Crystal, Space group, Method, Result
Ti₆GeSb, Pm3̄, r²SCAN, density 5.86 g/cm³; energy above competing phases 45 meV/atom; cohesive energy 4.74 eV/atom; states at Fermi level 1.14 per eV per atom
KCuF₄, Cmc2₁, r²SCAN, density 3.56 g/cm³; energy above competing phases 17 meV/atom; cohesive energy 3.56 eV/atom